DFT results

Q: What does r2SCAN+rVV10 give for the band of the Hf-Cl stretch of Cl bonded to Hf (one mode per cell) at the reacting site before the step O-HfCl2(OH)* + H2O → O-HfCl(OH)2* + HCl (earlier: HfCl4 binds at O-H and loses Cl as HCl, then H2O replaces the grafted group's Cl with OH, releasing HCl) on OH-terminated α-cristobalite SiO2(101) with 4.9 single Si-OH groups per nm² (1.6 nm² cell)?
A: The mean internuclear distance r of the bonds taking part in the stretch is 2.339 Å and the axial component of the bond's Cartesian interatomic force constant is 13.3 eV/Å².

Task: estimate the rev-vdW-DF2 result for the band of the O-H stretch of hydrogen-bonded OH bonded to two Hf (2 modes per cell) at the reacting site before the step O-H* + SiH3(NSi2H6) → O-SiH3* + disilazane on hydroxylated monoclinic HfO2(-111), with 2.3 terminal OH and 2.3 bridging OH per nm² (1.3 nm² cell).
Answer: mean internuclear distance r of the bonds taking part in the stretch 1.012 Å

Q: What does PBEsol give for the band of the Ga-O stretch of OH bonded to Ga (the lower in wavenumber of 2 such; one mode per cell) at the reacting site before the step O-GaMe2* + H2O → O-GaMe(OH)* + CH4 (earlier: GaMe3 binds at O-H and loses Me as CH4) on a-InGaZnO4 (6.9 OH/nm²) (1.2 nm² cell) (remark: one small patch, and a learned potential made the glass)?
A: The mean internuclear distance r of the bonds taking part in the stretch is 1.826 Å.

Q: What does PBEsol give for the band of the C-C stretch of CH3 bonded to C (one mode per cell) at the reacting site before the step Et* + H* → C2H6 (earlier: C2H6 dissociates at a bond to H) on bare Mo(110) surface (1.1 nm² cell)?
A: The mean internuclear distance r of the bonds taking part in the stretch is 1.511 Å.

Q: What does PBEsol give for the band of the antisymmetric N-H stretch of NH2 bonded to Si (one mode per cell) at the reacting site after the step N-H* + Hf(NMe2)4 → N-Hf(NMe2)3* + HNMe2 on β-Si3N4(0001) with 6.0 NH2 and 6.0 NH per nm² (1.5 nm² cell) (remark: the product may have lower forms)?
A: The mean internuclear distance r of the bonds taking part in the stretch is 1.024 Å.

Q: What does PBEsol give for the band of the Al-O stretch of OH bonded to two Al (the higher in wavenumber of 2 such; one mode per cell) at the reacting site after the step O-SiMe3* + TiCl4 → O-TiCl3* + SiMe3Cl (earlier: SiMe3(NMe2) binds at O-H and loses NMe2 as HNMe2) on hydroxylated α-Al2O3(0001), with 15.3 bridging OH per nm² (1.4 nm² cell) (remark: the product may have lower forms)?
A: The mean internuclear distance r of the bonds taking part in the stretch is 1.809 Å.